[MS2] ZnMnSi (P4/nmm) (remark: not the ground state): net magnetization = 0.7 μB per atom
[PBEsol+DMFT] Co4 Ta1 Ti3 (#166): max. long-lived d moment (PM state) = 0.328 μB, maximum instantaneous local moment of a d shell = 1.613 μB, quasiparticle mass enhancement = 1.415
[DFT-r2SCAN] Ba3In2P4 (C2/c): effective mass of electrons = 0.44 m_0
[DFT-r2SCAN] Mo4Au3O12 (Im-3), +1% biaxial strain in the (001) plane: average volume per atom = 12 Å³ per atom